## sapphire (Al2O3), carbon-silicon pair (C_O–Si_Al), lowest formation energy configuration for each q
HSE06 results
remark: the supercell may bias an open shell's anisotropy; not checked against measurements
lowest principal value of the defect elastic dipole, q = +1, Fermi energy at the valence-band maximum (expansion positive): -2.3 eV
middle eigenvalue of the elastic dipole tensor, charge state +1, EF at the valence band maximum (positive for lattice expansion): 1.3 eV
most positive principal value of the elastic dipole tensor for charge state +1, Fermi level pinned at the VBM (positive for an expansive defect): 12.2 eV

## monoclinic HfO2, calcium-nitrogen pair (Ca_Hf–N_O), lowest formation energy configuration for each q
HSE06 results
remark: the supercell may bias an open shell's anisotropy; not checked against measurements
lowest principal value of the defect elastic dipole, q = +2, Fermi energy at the valence-band maximum (expansion positive): 8.2 eV
middle eigenvalue of the elastic dipole tensor, charge state +2, EF at the valence band maximum (positive for lattice expansion): 17.8 eV
most positive principal value of the elastic dipole tensor for charge state +2, Fermi level pinned at the VBM (positive for an expansive defect): 18.6 eV